DFT results

| compound | symmetry | case | method | remark | result |
|---|---|---|---|---|---|
| Ba3Ga5 | P63/mmc | - | r²SCAN-L | - | average DOS within approximately ±0.4 eV of the Fermi level 0.443 states/eV per atom |
| NbMn4In | F-43m | neutral niobium-site vacancy, 24-site supercell | hybrid DFT (HSE06) | - | average DOS within approximately ±0.4 eV of the Fermi level 0.282 states/eV per atom; DOS spin polarization near EF -27.78 %; net spin magnetic moment per cell 60.44 μB; maximum local spin moment 4.157 μB |
| HfFeP | Pnma | - | DFT-PBEsol | - | average DOS within approximately ±0.4 eV of the Fermi level 0.671 states/eV per atom |
| Sc3C2Sb | P63/mmc | neutral antimony on the scandium site (3-fold site), 36-site supercell | hybrid DFT (HSE06) | - | average DOS within approximately ±0.4 eV of the Fermi level 0.296 states/eV per atom |
| La4SnSb2 | I-42d | - | optB88-vdW | - | average DOS within approximately ±0.4 eV of the Fermi level 0.844 states/eV per atom |
| Sc3SnCN | P-3m1 | neutral scandium on the tin site, 36-site supercell | hybrid DFT (HSE06) | doubtful: the average over energy may be far from the value at the Fermi level itself, and can even change the other way | average DOS within approximately ±0.4 eV of the Fermi level 0.294 states/eV per atom |
| Sr2Ca6IrPd | Fm-3m | - | HISS | - | average DOS within approximately ±0.4 eV of the Fermi level 0.604 states/eV per atom |
| Sc5In2Al | I4/mmm | neutral indium-site vacancy, 32-site supercell | DFT (r2SCAN) | - | average DOS within approximately ±0.4 eV of the Fermi level 1.144 states/eV per atom |
| NbW3Se7Te | P3m1 | sulfur-on-selenium substitution (site 4 of 7), 1/21 substitution | rVV10 | - | average DOS within approximately ±0.4 eV of the Fermi level 0.310 states/eV per atom |
| cubic Laves phase TaCo2 | - | titanium-on-cobalt substitution, x_Ti = 6.25% | OFR2 | - | average DOS within approximately ±0.4 eV of the Fermi level 1.301 states/eV per atom; DOS spin polarization near EF -9.04 %; net spin magnetic moment per cell 3.447 μB; maximum local spin moment 0.430 μB |
| Mn3CuAl4 | P4/mmm | neutral manganese-site vacancy (site 2 of 2), 32-site supercell | DFT (r2SCAN) | - | average DOS within approximately ±0.4 eV of the Fermi level 0.418 states/eV per atom; DOS spin polarization near EF -19.69 %; net spin magnetic moment per cell 30.27 μB; maximum local spin moment 3.147 μB |
| Ba2V5O9 | P4/mmm | - | hybrid DFT (HSE06) | - | average DOS within approximately ±0.4 eV of the Fermi level 0.143 states/eV per atom |
| MgScPtCu | F-43m | - | r²SCAN+rVV10 | - | average DOS within approximately ±0.4 eV of the Fermi level 0.530 states/eV per atom |
| ScPdAuAg | I-4m2 | neutral hydrogen at an interstitial site, 32-site supercell | DFT (r2SCAN) | - | average DOS within approximately ±0.4 eV of the Fermi level 0.353 states/eV per atom |
| Pd3Bi | Pmma | - | DFT (r2SCAN) | - | average DOS within approximately ±0.4 eV of the Fermi level 0.484 states/eV per atom |
| Pd3In | Pm-3m | molybdenum-on-indium substitution, 1/8 substitution | DFT (r2SCAN) | - | average DOS within approximately ±0.4 eV of the Fermi level 0.567 states/eV per atom |